Simulation summary

Crystal, Space group, System, Functional, Remark, Theoretical band gap [eV], experimental value
Sn2Hf, -, "(0001) thin film, about 13 Å thick, with lead in place of the outermost tin", vdW-DF-C09, -, 0.0, -
(11-20)-oriented ZnCdAsI surface, "R3m, #160", d_slab = 6.6 Å, PBEsol, -, 1.6, -
Sn3SiGe2C6, "Cm, #8", -, r2SCAN, -, 1.4, -
Na4Br3Cl, "Pm-3m, #221", -, r2SCAN, doubtful: the differences between the cells may be largely numerical noise or rounding, 5.3, -
SnHf3O8, "I-42m, #121", -, HSEsol, -, 5.1, -
(11-20)-oriented ZnCu3 surface, "R-3m, #166", d_slab = 7.6 Å, WC, -, 0.0, -
KSrCl3, P4/mbm, -, HSE06@PBE, -, 6.0, -
(1 0 0)-oriented tetragonal HfO2 surface, -, d_slab = 9.0 Å, HSE06@PBE, -, 4.8, bulk HfO2 (phase not stated): band gap = 5.8 eV
MgCl2, "Pmma, #51", "nanosheet, 2 ML", HSE06, -, 5.9, bulk MgCl2 (R-3m): band gap = 9.2 eV
(1 1 1)-oriented L12 PdNi3 surface, -, d_slab = 4.2 Å, PBE, -, 0.0, -
Ti2ZrHfO8, "P1, #1", -, HSEsol, -, 4.5, -
(0 0 1)-oriented rock-salt CsCl surface, -, d_slab = 3.5 Å, r2SCAN, -, 5.2, bulk CsCl (Pm-3m): band gap = 8.2 eV
(0 1 0)-oriented Co2MoTiSi2 surface, "Pmc21, #26", d_slab = 20.6 Å, PBEsol, -, 0.0, -
YScCl6, R3, "sheet, 1 layer", HSE06, -, 5.7, -
Al2GaSb3, -, "(11-20) thin film, ≈9-Å-thick layer, film plane {110} in the underlying cubic frame", HSE06@PBE, -, 1.2, -
(1 0 0)-oriented Al9NbTa2 surface, "C2/m, #12", d_slab = 13.6 Å, LDA, -, 0.0, -